Sr2CaZnGaAsO4 (P4/nmm) (gap: HSE06, wavelength: 589, thickness: 500) was studied in r2SCAN with independent particles and HSE06's gap, where its absorption coefficient at 589 nm equals 0.60 per μm, its limiting solar efficiency of a film 500 nm thick equals 18.3 % and its electronic permittivity by independent particles equals 5.56.
Within DFT (r2SCAN), CsY2Ru6Ge4As2 (I4/mmm) is found to have a volume of 20.1 Å³ per atom.
The (010) surface of Tb2CdS4 (Pnma) (another cut) was studied in DFT (r2SCAN) (remark: may be polar), where its surface energy equals 0.89 J/m².
CaLuGe3 (Pmmn) was studied in a learned potential, on a structure that the potential relaxed and DFT didn't, where its volume by a learned potential, on a structure that it relaxed and DFT didn't equals 21.37 Å³ per atom, its formation energy by a learned potential, on a structure that it relaxed and DFT didn't equals -0.596 eV per atom and its energy above rivals by a learned potential, on a structure that it relaxed and DFT didn't equals 55 meV per atom.
Within r2SCAN+rVV10, Zr3Te7 (Pmmn) is found to have a shear modulus of 19 GPa and a Young's modulus of 46 GPa.
A (121) slab of MgGaCrO4 (Imma) was studied in DFT (r2SCAN) (remark: may be polar), where its surface energy equals 1.82 J/m².
Within r2SCAN+rVV10, BaAg8S5 (P21/m) is found to have an energy of formation of -0.47 eV per atom.
Within r2SCAN0, Ba24MgZr5O36 (P-1) is found to have a density of 6.05 g/cm³ and an energy above competing phases of 86 meV/atom.
Li3MgZnAl7Sb4Te8 (P1) was studied in r2SCAN+rVV10, where its volume equals 29.6 Å³ per atom.
ScPt5 (Cmmm) was studied in DFT (r2SCAN), where its density equals 18.06 g/cm³, its energy above competing phases equals 6 meV/atom, its cohesive energy equals 6.16 eV/atom and its states at Fermi level equals 0.95 per eV per atom.
A (01-13) slab of KLa2AsSe2 (P-3m1) was studied in r2SCAN+rVV10, where its surface energy equals 0.59 J/m².
Within DFT (r2SCAN), Cu3Cd2In3Si4S16 (P-4) is found to have a net moment of 0.00 μB per atom.
Within DFT (r2SCAN), SiSe (Pnma) (no spin) is found to have a volume of 23.1 Å³ per atom.
Y2Zn3N4 (P21/m) was studied in hybrid DFT (HSE06), where its calculated least direct gap equals 2.60 eV and its calculated band gap with spin-orbit coupling equals 2.60 eV.
Within DFT (r2SCAN), ErMo15C8 (P1) is found to have a shear modulus of 143 GPa and a Young's modulus of 368 GPa.
Ba35GdGe16O4 (Pm) was studied in r2SCANh, where its density equals 5.12 g/cm³ and its energy above competing phases equals 54 meV/atom.
Within DFT (r2SCAN), 2H-WSeS (P63mc) is found to have a volume of 20.3 Å³ per atom.
Fe4Ni5Pt3 (Pmmm) was studied in DFT (r2SCAN), where its largest atomic moment equals 3.26 μB, its magnetisation equals 1.40 T, its size of the spin polarisation at Fermi level equals 65 % and its lead of parallel spins over the best other order equals 78 meV per magnetic atom.
Y7Co8O24 (Cm) was studied in DFT (r2SCAN), where its density equals 5.98 g/cm³, its energy above competing phases equals 63 meV/atom and its cohesive energy equals 5.83 eV/atom.
Within RPBE, ZnGa2GeAs4 (I-4) (compare: mixture) is found to have a volume in RPBE of 24.35 Å³ per atom and a formation energy in RPBE of -0.230 eV per atom.
GaGeTe (R-3m) was studied in r2SCAN+rVV10, where its volume equals 27.7 Å³ per atom.
Li7Ba6Cu3MgGe4Si2S24 (P1) was studied in DFT (r2SCAN), where its volume equals 23.0 Å³ per atom.
Within r2SCAN+U, Cu2Ti5O11 (P1) (spin polarisation off) is found to have an energy of formation of -2.78 eV per atom.
Bi2Cr5O18 (C2) was studied in the single-layer tool (HSE06, on r2SCAN+rVV10's structure), where its band gap of a free layer in HSE06 equals 2.76 eV.
A (310) slab of Ti3O4 (Pm-3m) was studied in r2SCAN+rVV10, where its surface energy equals 1.49 J/m².
Within DFT (r2SCAN), a (001) slab of scheelite-type hafnium silicate is found to have an ionization potential of 7.77 eV.
SrFe2O4 (I422) was studied in r2SCAN+U, where its density equals 4.31 g/cm³ and its energy above competing phases equals 212 meV/atom.
The (221) surface of ZrGaAl2 (P4/mmm) was studied in DFT (r2SCAN), where its surface energy equals 1.20 J/m².
Within BEEF-vdW, NiRh3 (Cmcm) (compare: elements) is found to have a formation energy in BEEF-vdW of 0.072 eV per atom and a spread of the formation energy over BEEF-vdW's ensemble of 0.011 eV per atom.
Heusler TbCu2In was studied in DFT (r2SCAN), where its shear modulus equals 44 GPa and its Young's modulus equals 114 GPa.
TaReIr2 (Pmm2) was studied in r2SCAN, from the Fermi surface, where its mean plasma frequency equals 5.54 eV.
Within DFT (r2SCAN), NaMg3Ga3Te8 (P-4) is found to have a density of 4.38 g/cm³, an energy above competing phases of 46 meV/atom and a cohesive energy of 2.92 eV/atom.